Simulation summary

formula, symmetry, system, functional, strain energy [meV/atom], tangential stress [GPa]
MgPd4O8, R-3m, +1.2% shear strain between [11-20] and [1-100], DFT-PBEsol, -8.793, -3.411